Calculated properties

Compound & Symmetry & Case & Theory & Remark & Result \\
\hline
alpha-Al2O3 & - & Ga-C pair (Ga_Al–C_O), charge +3, spin 1/2, about C1 symmetry, nucleus: O with 3 Al at 1.84 to 1.96 Å and 1 Ga at 1.91 Å, 2.58 Å from the atom with the most spin & hybrid DFT (HSE06) & - & ¹⁷O hyperfine coupling (Axx + Ayy + Azz)/3 -17.2 MHz; ¹⁷O anisotropic HFCC A_aniso (A∥ = A_iso + 2A_aniso) -8.77 MHz; nuclear quadrupole coupling constant of ¹⁷O 3.19 MHz; EFG asymmetry parameter η 0.41; spin density integrated over the atom's Voronoi cell 0.048 electrons; PAW-sphere s spin population of the atom 0.002 electrons \\
monoclinic HfO2 & - & Nb-F pair (Nb_Hf–F_O), charge +1, spin 1/2, on the O site with 3 Hf at a mean 2.08 Å, about C1 symmetry, nucleus: O with 1 Nb at 2.08 Å and 3 Hf at 2.17 to 2.28 Å, 2.08 Å from the atom with the most spin & PBEsol on HSE06 geometries & - & ¹⁷O hyperfine coupling (Axx + Ayy + Azz)/3 2.96 MHz; ¹⁷O anisotropic HFCC A_aniso (A∥ = A_iso + 2A_aniso) -4.14 MHz; nuclear quadrupole coupling constant of ¹⁷O -1.55 MHz; spin density integrated over the atom's Voronoi cell 0.034 electrons \\
monoclinic ZrO2 & P21/c & Nb-C pair (Nb_Zr–C_O), charge 0, spin 1/2, on the O site with 4 Zr at a mean 2.21 Å, about C1 symmetry, nucleus: O with 3 Zr at 2.05 to 2.17 Å, 2.95 Å from the atom with the most spin & r²SCAN on HSE06 geometries & this charge is never the stable one; in a test radical the isotropic part was over 25% off the all-electron value & ¹⁷O hyperfine coupling (Axx + Ayy + Azz)/3 -7.84 MHz; ¹⁷O anisotropic HFCC A_aniso (A∥ = A_iso + 2A_aniso) -3.62 MHz \\